* C2 Ca1 F6 O6 S2 in R3̄, freestanding sheet, 2-layer-thick film: rVV10 ionization potential 8.02 eV
* (0 1 0) Ge3 S1 Se1 Te1 surface in Cm, 9.9-Å-thick slab: DFT (LDA) ionization potential 4.97 eV
* Cl2 H1 Rb3, thin film exposing the (112̄0) face, approx. thickness: 9 Å, orientation: {110} (parent cubic basis), substitution: K for outermost Rb: GAM ionization potential 3.81 eV
* Mg1 P1 Se3 in R3̄, freestanding sheet, 1L: r2SCAN+rVV10 ionization potential 6.24 eV
* (112̄0) sodium diselenide surface in P6₃/mmc, 7.0-Å-thick slab: DFT-PBEsol ionization potential 4.17 eV
* (1 0 0) Cd1 Mg1 S3 Zn1 surface in Imm2, 7.9-Å-thick slab: MS2 ionization potential 6.23 eV
* (1 1 0) Al1 Cl6 Fr2 Na1 surface in Fm3̄m, 7.3-Å-thick slab: r2SCAN+rVV10 ionization potential 6.81 eV
* ZrSnSe4 in Imm2, sheet, 1 layer: DFT-HSE06 (remark: doubtful: this k-mesh is coarse for a metal) ionization potential 5.85 eV
* (0 1 0) F4 Mn1 Zn1 surface in P2₁/c, 9.6-Å-thick slab: HSEsol (remark: not the ground state) ionization potential 7.86 eV
* ordered PtS₁.₅Se₀.₅, tellurium-on-sulfur substitution (Te_S) (site 1 of 3) in a sheet, 5.56% Te doping: DFT-r2SCAN (remark: doubtful) ionization potential 6.15 eV
* (1 0 0) As1 Ba2 Bi1 Cd1 surface in Cmc2₁, 9.4-Å-thick slab: DFT-r2SCAN ionization potential 3.30 eV
* (0 1 0) Cd2 S2 Te1 Zn1 surface in Imm2, 4.2-Å-thick slab: HSE12+SOC ionization potential 5.51 eV